First-principles data

| Formula | Symmetry | System | Method | Remark | Strain normal to the (0001) plane [%] |
|---|---|---|---|---|---|
| Pt<sub>3</sub>TeS<sub>3</sub>Se<sub>2</sub> | P3m1, #156 | -2% (0001) biaxial strain | r²SCAN+D3(BJ) | - | 4.734 |
| Au<sub>4</sub>Ga<sub>3</sub>Bi<sub>3</sub> | P3m1, #156 | -1% (0001) biaxial strain | r²SCAN | - | 1.337 |
| ilmenite-type calcium stannate | - | -4.5% (0001) biaxial strain | HSE06 | - | 4.084 |
| Ta<sub>2</sub>WSiC<sub>4</sub> | P3m1, #156 | +1.5% (0001) biaxial strain | r²SCAN | - | -1.301 |
| Hf<sub>3</sub>SSe<sub>2</sub>Te<sub>3</sub> | P3m1, #156 | -1.6% (0001) biaxial strain | r²SCAN+rVV10 | - | 0.935 |
| Hf<sub>2</sub>Zr<sub>2</sub>CN<sub>3</sub> | P3m1, #156 | +3% (0001) biaxial strain | r²SCAN | - | -0.972 |
| Rh<sub>2</sub>CoPtAl<sub>4</sub> | R-3m, #166 | -2% (0001) biaxial strain | GGA-PBEsol | - | 1.575 |
| Bi<sub>3</sub>Se<sub>4</sub> | R-3m, #166 | -2% (0001) biaxial strain | r²SCAN+D3(BJ) | - | 3.095 |
| In<sub>2</sub>Ga<sub>2</sub>PSb<sub>3</sub> | P3m1, #156 | -2.4% (0001) biaxial strain | r²SCAN | - | 1.107 |
| La<sub>6</sub>UO<sub>12</sub> | R-3, #148 | +0.5% (0001) biaxial strain | r²SCAN | - | -0.379 |
| Ta<sub>8</sub>NiC<sub>4</sub>S<sub>8</sub> | R-3m, #166 | +0.5% (0001) biaxial strain | GGA-PBEsol | - | -0.441 |
| W<sub>3</sub>VMn<sub>8</sub> | P3m1, #156 | -1.2% (0001) biaxial strain | r²SCAN | - | 1.131 |
| NbCo<sub>2</sub> | P6<sub>3</sub>/mmc, #194 | +1.6% (0001) biaxial strain | GGA-PBEsol | - | -1.188 |
| Lu2S3 | R-3m | +1% biaxial strain in the (0001) plane | HSE06+D3 | - | -0.425 |
| Hg<sub>3</sub>Zn<sub>3</sub>Se<sub>4</sub>Te<sub>2</sub> | P3m1, #156 | +2% (0001) biaxial strain | r²SCAN | - | -1.489 |
| CoNi<sub>3</sub> | P-6m2, #187 | +1.5% (0001) biaxial strain | r²SCAN | - | -0.919 |
| Mn<sub>3</sub>Cr<sub>5</sub>Fe<sub>3</sub>Si<sub>5</sub> | R3m, #160 | +1.5% (0001) biaxial strain | r²SCAN | doubtful | -0.597 |
| Sn<sub>3</sub>Pt<sub>2</sub>Se<sub>10</sub> | P-3m1, #164 | -2% (0001) biaxial strain | r²SCAN+D3(BJ) | - | 2.682 |
| ZrTi<sub>2</sub>Pt<sub>3</sub>Si<sub>3</sub> | P3m1, #156 | +1% (0001) biaxial strain | HSE06 | - | -0.739 |
| Y<sub>3</sub>Sc<sub>3</sub>RhPbSi | P-6, #174 | -2.4% (0001) biaxial strain | r²SCAN | - | 2.791 |
| Mo<sub>2</sub>SSe<sub>3</sub> | P3m1, #156 | -3% (0001) biaxial strain | r²SCAN+D3(BJ) | - | 1.366 |
| CdZn4Se4Te | R3m | -1% biaxial strain in the (0001) plane | HSE06 | - | 0.606 |
| HfTi<sub>3</sub>CrC<sub>5</sub> | R3m, #160 | -1.5% (0001) biaxial strain | r²SCAN | - | 0.957 |
| NbMoTe<sub>4</sub> | P-3m1, #164 | +2% (0001) biaxial strain | r²SCAN+rVV10 | - | -1.458 |
| Hg<sub>4</sub>Se<sub>3</sub>Te | R3m, #160 | +2% (0001) biaxial strain | r²SCAN | - | -1.702 |
| V<sub>4</sub>ZrS<sub>10</sub> | P-3m1, #164 | -3% (0001) biaxial strain | r²SCAN+rVV10 | - | 1.966 |
| SrRuFeO6 | P-31c | -3% biaxial strain in the (0001) plane | HSE06 | - | 2.962 |
| A7 P | R-3m | -3% biaxial strain in the (0001) plane | r²SCAN+D3(BJ) | - | 2.650 |
| TaW<sub>2</sub>S<sub>4</sub>Se<sub>2</sub> | P3m1, #156 | +0.75% (0001) biaxial strain | r²SCAN+D3(BJ) | - | -0.232 |
| TiMo<sub>3</sub>Se<sub>2</sub>Te<sub>6</sub> | P3m1, #156 | -1.5% (0001) biaxial strain | r²SCAN+rVV10 | - | 0.807 |
| Y<sub>2</sub>Ru<sub>3</sub>Cu | R-3m, #166 | +2.4% (0001) biaxial strain | r²SCAN | - | -2.168 |
| RbBrCl<sub>2</sub> | R-3m, #166 | +1% (0001) biaxial strain | HSE06 | - | -0.307 |